First-principles data

crystal & space group & system & functional & remark & result \\
\hline
VTe2 & - & sheet, two layers, turned 180°, Te over a deeper Te & LDA & - & magnetic moment 0.0 μ_B/atom \\
HfSn3S8 & R-3m & - & LAK & doubtful: it includes the strain energy of another functional's geometry & E_f -0.8 eV atom⁻¹ \\
NiClBr & - & free-standing 2D crystal, 2L, θ = 180°, Cl atop Cl & MS2 & doubtful & EA 4.3 eV \\
Ni4GaGeAl2 & P4/mmm & 1 + 1 superlattice & PBE & - & E_f -0.4 eV atom⁻¹ \\